First-principles data

Ti in P6$_3$/mmc, free-standing 0.23 nm thick (0001) film, conduction along [1-100] at 300 K, thickness of 1 atomic plane
functional: PBEsol on rescaled r²SCAN geometries
remark: not checked against measurements
ballistic conductance per width (Fermi level shifted by -0.2 eV): 5.21 G₀/nm
ballistic conductance per width (Fermi level shifted by -0.1 eV): 5.42 G₀/nm
ballistic conductance per width (Fermi level shifted by +0.1 eV): 6.31 G₀/nm
ballistic conductance per width (Fermi level shifted by +0.2 eV): 6.85 G₀/nm

TiSi$_2$ in Cmcm, free-standing 4.96 nm thick (010) film, [100] transport at 300 K, 36 atomic layers, two Si-terminated surfaces with an as-cut outer Si–Ti interlayer distance of 1.99 Å
functional: RPBE on rescaled r²SCAN geometries
remark: not checked against measurements
ballistic conductance per width (Fermi level shifted by -0.2 eV): 27.1 G₀/nm
ballistic conductance per width (Fermi level shifted by -0.1 eV): 25.9 G₀/nm
ballistic conductance per width (Fermi level shifted by +0.1 eV): 21.8 G₀/nm
ballistic conductance per width (Fermi level shifted by +0.2 eV): 22.1 G₀/nm

Al$_3$Ir in P6$_3$/mmc, free-standing 1.2 nm thick (10-10) film, thickness 10 atomic layers, two Al-terminated surfaces, T = 300 K, I ∥ [0001]
functional: DFT-r2SCAN
remark: not checked against measurements; partly reconstructed from the ideal cut
ballistic conductance per width (Fermi level shifted by -0.2 eV): 2.98 G₀/nm
ballistic conductance per width (Fermi level shifted by -0.1 eV): 2.39 G₀/nm
ballistic conductance per width (Fermi level shifted by +0.1 eV): 3.04 G₀/nm
ballistic conductance per width (Fermi level shifted by +0.2 eV): 3.35 G₀/nm

OsSi in Pm-3m, free-standing 1.25 nm thick (110) film, 6 atomic layers, 300 K, current along [001]
functional: RPBE on rescaled r²SCAN geometries
remark: not checked against measurements
ballistic conductance per width (Fermi level shifted by -0.2 eV): 11.2 G₀/nm
ballistic conductance per width (Fermi level shifted by -0.1 eV): 10.9 G₀/nm
ballistic conductance per width (Fermi level shifted by +0.1 eV): 10.4 G₀/nm
ballistic conductance per width (Fermi level shifted by +0.2 eV): 10.1 G₀/nm

NbAs in I4$_1$md, free-standing 1.13 nm thick (112) film, thickness: 10 atomic layers, non-equivalent faces, top termination: Nb, top-side adsorbate: F (ordered, 3.2 atoms/nm²), T = 300 K, J ∥ [1-10]
functional: PBEsol + non-self-consistent spin-orbit coupling on rescaled r²SCAN geometries
remark: not checked against measurements; functionals differ widely on its moments
ballistic conductance per width: 3.06 G₀/nm
ballistic conductance per cross-sectional area: 0.211 ×10¹⁵ S/m²
ratio to the bulk's ballistic conductance per area: 4.04
ratio to the bulk's conductivity (at the same constant relaxation time): 1.72

Ni in Fm-3m, free-standing 1.84 nm thick (110) film, 15-layer slab at 300 K, current in the [001] direction
functional: r²SCAN on rescaled PBEsol geometries
remark: not checked against measurements
ballistic conductance per width (Fermi level shifted by -0.2 eV): 29.1 G₀/nm
ballistic conductance per width (Fermi level shifted by -0.1 eV): 30.2 G₀/nm
ballistic conductance per width (Fermi level shifted by +0.1 eV): 30.2 G₀/nm
ballistic conductance per width (Fermi level shifted by +0.2 eV): 29.9 G₀/nm